a tunnelling model on HSE06 + SOC run on Sb-doped a-Co0.50Si0.50/Si contact sample 2 (dopant on Si site 3, layer 1, coordination: 4 Co + 2 Si) finished: log10 of the specific contact resistivity in Ω·cm² = -8.87
a tunnelling model on HSE06 + SOC run on P-doped a-Ti0.33Si0.67/Si contact sample 2 (dopant on Si site 4, layer 2, coordination: 1 Ti + 4 Si) finished: log10 of the specific contact resistivity in Ω·cm² = -9.04
a tunnelling model on HSE06 + SOC run on Ga-doped a-Ti0.33Si0.67/Si contact (sample 2, dopant on Si site 4 in plane 3, with 4 Si neighbors) finished: log10 of the specific contact resistivity in Ω·cm² = -9.27
a tunnelling model on HSE06 + SOC run on Si0.5Ge0.5 contacted by an amorphous Ti0.62(Si,Ge)0.38 film incorporating aluminum on silicon site 4 (adjacent to 6 Ti, 2 Ge and 2 Si, sample 4) finished: log10 of the specific contact resistivity in Ω·cm² = -8.89
a tunnelling model on HSE06 + SOC run on sulfur dopant replacing silicon at site 8 of atomic plane 4 (coordinated by 4 Si) at the interface between silicon and amorphous Ti0.50Si0.50, wide sample 7 finished: log10 of the specific contact resistivity in Ω·cm² = -9.35
a tunnelling model on HSE06 + SOC run on Ga for Ge in the film (site 1, with 5 Ti and 1 Ge as neighbours) at a contact of amorphous Ti0.50(Si,Ge)0.50 on Si0.5Ge0.5, sample 13 finished: log10 of the specific contact resistivity in Ω·cm² = -8.70
a tunnelling model on HSE06 + SOC run on Sb dopant occupying Si site 2 in layer 1 of an amorphous Ti0.50(Si,Ge)0.50 contact to Si0.5Ge0.5 (2 Ge and 2 Si nearest neighbors, sample 11) finished: log10 of the specific contact resistivity in Ω·cm² = -9.19
a tunnelling model on HSE06 + SOC run on Sb-doped a-Mo0.33Si0.67/Si contact (sample 4, dopant on Si site 1 in plane 2, with 4 Si neighbors) finished: log10 of the specific contact resistivity in Ω·cm² = -9.05
a tunnelling model on HSE06 + SOC run on sample 2 of the junction between Si0.5Ge0.5 and amorphous Ti0.33(Si,Ge)0.67 with Se in place of Ge (atomic layer 1, site 3, first coordination shell: 1 Ti, 2 Ge, 1 Si) finished: log10 of the specific contact resistivity in Ω·cm² = -9.28
a tunnelling model on HSE06 + SOC run on As-doped a-Ti0.50Si0.50/Si contact sample 11 (dopant on Si site 3, layer 1, coordination: 6 Ti + 2 Si) finished: log10 of the specific contact resistivity in Ω·cm² = -9.06
a tunnelling model on HSE06 + SOC run on Sb-doped a-Ni0.50Si0.50/Si contact (sample 4, dopant on Si site 3 in plane 3, with 4 Si neighbors) finished: log10 of the specific contact resistivity in Ω·cm² = -9.30
a tunnelling model on HSE06 + SOC run on B-doped a-Ni0.50Si0.50/Si contact (sample 3, dopant on Si site 2 in plane 2, with 4 Si neighbors) finished: log10 of the specific contact resistivity in Ω·cm² = -9.35